{"compound": "Zr2Co2Au", "space_group": "P4/mbm", "method": "DFT (r2SCAN)", "field gradient Vzz (Au) [×10²¹ V/m²]": 30.7, "field gradient's asymmetry (Au)": 0.00, "quadrupole coupling size (Au) [MHz]": 406, "highest NQR line (Au) [MHz]": 203}
{"compound": "RhPt6Au", "space_group": "C2/m", "method": "r²SCAN+SOC", "magnetic anisotropy constant [MJ/m³]": 2.75, "magnetic anisotropy energy [meV per magnetic atom]": 2.1, "magnetic anisotropy field [T]": 21, "magnetic hardness parameter": 5.77, "bound on the energy product [kJ/m³]": 21}
{"compound": "Ba2NiIr3O12", "space_group": "C2/m", "method": "r²SCAN+U", "states at Fermi level with spin-orbit coupling [per eV per atom]": 0.32}
{"compound": "Fe(SO4)F", "space_group": "C2/c", "system": "temperature: 600 K", "method": "r²SCAN+U", "median speed (heat carriers along the worst direction) [km/s]": 1.7, "median lifetime (heat carriers along the worst direction) [ps]": 1.9}
{"compound": "Sc6AuAl3", "space_group": "P21/m", "system": "197Au Mössbauer spectrum", "method": "DFT (r2SCAN)", "quadrupole splitting (Au) [mm/s]": -1.79, "field gradient Vzz (Au) [×10²¹ V/m²]": -15.3, "field gradient's asymmetry (Au)": 0.81}
{"compound": "GaAs", "system": "Zn_Ga–Si_As pair", "method": "DFT (r2SCAN)", "lowest energy found relative to the nearest pair (charge -2, 4.7 Å apart) [eV]": -0.34}
{"compound": "WSi2N4 on Bi2Se3", "method": "r²SCAN+rVV10 with HSE06 band edges", "remark": "unreliable, as it has next to no gap; this method failed a lab check: barrier for holes", "hole barrier from the lower sheet into the upper [eV]": -0.566}
{"compound": "La7Sn3N2", "space_group": "Cmmm", "method": "DFT (r2SCAN)", "elastic constant (C44) [GPa]": 15.3}
{"compound": "SiO2 (111) (α-cristobalite structure)/Ru (0001) interface", "method": "r²SCAN+rVV10", "remark": "this method failed a lab check: a work of adhesion's change between two substrates", "work of separation [J/m²]": 0.32, "work of adhesion (at most twice the metal's surface energy) [J/m²]": 0.32, "contact angle [degrees]": 155}
{"compound": "AuSbS2", "space_group": "P-1", "system": "Au-197 Moessbauer spectrometry", "method": "r²SCAN+rVV10", "quadrupole splitting (Au) [mm/s]": -5.18, "field gradient Vzz (Au) [×10²¹ V/m²]": -48.2, "field gradient's asymmetry (Au)": 0.27}
{"compound": "amorphous Sb17Te47Se36", "method": "r²SCAN+rVV10", "formation energy [eV/atom]": 0.002}
{"compound": "Ru2B3", "space_group": "P63/mmc", "system": "electrons", "method": "r²SCAN+SOC", "remark": "The undoped crystal's own electrons and holes change the coefficient by 10 μV/K or more up to 10²¹ per cm³ at 300 K, up to 10²¹ at 600 K and up to 10²¹ at 900 K, and the second set's often at heavier doping and lower temperature too. Those values, of which some even have their sign reversed, hang on the overlap, and on giving electrons and holes the same relaxation time. r2SCAN can close a real gap", "Seebeck coefficient at 600 K (doping 1e+18 per cm³) [μV/K]": 4, "Seebeck coefficient at 600 K (doping 1e+19 per cm³) [μV/K]": 4, "Seebeck coefficient at 600 K (doping 1e+20 per cm³) [μV/K]": 4}
{"compound": "HgIn2NpI6", "space_group": "R3", "method": "r²SCAN+U", "field gradient Vzz (Hg) [×10²¹ V/m²]": -0.48, "field gradient's asymmetry (Hg)": 0.00, "quadrupole coupling size (Hg) [MHz]": 4.51, "highest NQR line (Hg) [MHz]": 2.25}
{"compound": "thenardite (Na2SO4)", "system": "temperature: 300 K", "method": "DFT (r2SCAN)", "frequency below which heat is carried in 100 nm grains (50%) [cm-1]": 77, "frequency below which heat is carried in 100 nm grains (90%) [cm-1]": 178}
{"compound": "Y3Rh9Sn3Si2", "space_group": "P-62m", "system": "n-type conduction", "method": "HSE06+SOC", "Seebeck coefficient at 300 K (doping 1e+18 per cm³) [μV/K]": -4, "Seebeck coefficient at 300 K (doping 1e+19 per cm³) [μV/K]": -4, "Seebeck coefficient at 300 K (doping 1e+20 per cm³) [μV/K]": -5}
{"compound": "Zr2IrGe2", "space_group": "P4/mbm", "system": "Ir-193 Moessbauer spectrometry", "method": "DFT (r2SCAN)", "quadrupole splitting (Ir) [mm/s]": -2.14, "field gradient Vzz (Ir) [×10²¹ V/m²]": -13.9, "field gradient's asymmetry (Ir)": 0.00}
{"compound": "La3Fe2Ga3", "space_group": "C2/m", "method": "DFT (r2SCAN)", "Curie temperature [K]": 396, "mean field temperature [K]": 700, "Curie Weiss temperature [K]": 700, "magnon bandwidth [meV]": 456, "spin wave stiffness [meV Å²]": 609, "exchange stiffness [pJ/m]": 4.7}
{"compound": "MgAuF6", "space_group": "R-3", "method": "DFT (r2SCAN)", "field gradient Vzz (Au) [×10²¹ V/m²]": -29.7, "field gradient's asymmetry (Au)": 0.01}
{"compound": "kyanite (Al2SiO5)", "system": "neutral V_Si, under Si-rich conditions, 2i site with fractional coordinates 0.21, 0.7, 0.07", "method": "DFT (r2SCAN)", "unrelaxed formation energy [eV]": 15.59, "change of net moment [μB]": 2}
{"compound": "NpI2Br2", "space_group": "P2/m", "method": "r²SCAN+rVV10 shifted to the HSE06 gap", "direct absorption at 589 nm [per μm]": 6.3}
{"compound": "Sm3TlC", "space_group": "Pm-3m", "method": "DFT (r2SCAN)", "energy above hull [meV/atom]": 0.0, "formation energy with spin-orbit coupling [eV/atom]": -0.507}
{"compound": "V4CrPt5", "space_group": "P4/mmm", "method": "r²SCAN+SOC", "magnetic anisotropy constant [MJ/m³]": -3.29, "magnetic anisotropy energy [meV per magnetic atom]": -0.58}
{"compound": "Ti3Fe4Ga", "space_group": "P4/mmm", "method": "DFT (r2SCAN)", "universal anisotropy index": 0.20}
{"compound": "Fe2CoSi", "space_group": "Immm", "method": "r²SCAN+SOC", "magnetic anisotropy constant [MJ/m³]": 0.48, "magnetic anisotropy energy [meV per magnetic atom]": 0.044, "magnetic anisotropy field [T]": 0.73, "magnetic hardness parameter": 0.47, "bound on the energy product [kJ/m³]": 533}